Calculated properties

Q: What does r2SCAN give for tetragonal UNiGa5 in P4/mmm?
A: The real permittivity ε′ at 633 nm is 0.50 and the imaginary part of the relative permittivity at 633 nm is 31.

Task: estimate the r2SCAN result for Ta5In in Cmmm.
Answer: nearest-neighbour Ta–Ta distance 2.80 Å and dNN(Ta–In) 2.91 Å

Task: estimate the HSE06 result for cubic IrSbTe in P2_13.
Answer: calculated minimum direct energy gap 1.61 eV, calculated band gap with SOC 1.22 eV and calculated min. direct gap (incl. SOC) 1.55 eV

Q: What does r2SCAN+U+rVV10 give for Mn(BF4)2 in C2/m?
A: The mean Bader atomic volume of manganese is 10.8 Å^3, the mean Bader atomic volume of boron is 1.0 Å^3 and the mean Bader atomic volume of fluorine is 13.5 Å^3.

Task: estimate the r2SCAN result for cubic AgNiCo4S8 in F-43m.
Answer: atomic volume 15.6 Å^3/atom

Task: estimate the r2SCAN result for monoclinic Co3Ge4 in C2/m.
Answer: ΔEf -0.01 eV per atom

Q: What does r2SCAN give for monoclinic LaNi8Si3 in C2/c?
A: The density of states at the Fermi energy is 0.65 per eV per atom.

Task: estimate the r2SCAN result for the Mössbauer hyperfine parameters of 121Sb in tetragonal NbNi9Sb2 in P4/mmm.
Answer: Sb isomer shift relative to InSb 3.21 mm/s, quadrupolar coupling constant at the Sb nucleus -1.11 mm/s, principal EFG component Vzz at the Sb site 2.54 ×10²¹ V/m² and ηQ(Sb) 0.00

Q: What does r2SCAN give for tetragonal LaPt2ZnGa in I-4m2?
A: The rigidity modulus is 15.5 GPa, the Young's modulus E is 44.5 GPa, the ν is 0.44, the ρ is 11.2 g/cm^3, the incompressibility K is 120 GPa and the universal anisotropy factor AU is 3.7.

Task: estimate the r2SCAN+U result for monoclinic Fe4B6O12S in Cm.
Answer: dNN(B–O) 1.47 Å, dNN(Fe–O) 2.00 Å and dNN(Fe–S) 2.32 Å

Task: estimate the r2SCAN+U result for monoclinic LaPu2O6 in Cm.
Answer: principal EFG component Vzz at the La site -3.99 ×10²¹ V/m², ηQ(La) 0.07, magnitude of e²qQ/h at the La site 19.9 MHz and La NQR frequency ν_NQR (highest line) 4.25 MHz

Q: What does r2SCAN give for Hf3Al3N in Fd-3m?
A: The unscreened Drude plasma frequency ħω_p is 2.64 eV, the energy of the lowest plasmon mode is 17.48 eV, the opaque-surface solar absorptance α_sol is 45 %, the luminous transmittance T_lum for a 10 nm thin film is 27 % and the average interband contribution to Im(ε) in the 800–2500 nm range is 41.

Q: What does r2SCAN give for KTlHfF6 in P-31c?
A: The E_above_hull is 44 meV/atom, the E_coh is 5.02 eV per atom, the ρ is 5.02 g/cm^3 and the formation energy E_f calculated with spin–orbit coupling (SOC) is -3.376 eV per atom.

Task: estimate the r2SCAN result for MgCu2Ga3 in Immm.
Answer: density of states at the Fermi energy 0.28 per eV per atom

Task: estimate the r2SCAN result for cubic HfIr2Zn in Fm-3m.
Answer: ΔEf -0.80 eV per atom

Task: estimate the r2SCAN result for orthorhombic Ti2IrZn2 in Cmmm.
Answer: ΘCW 352 K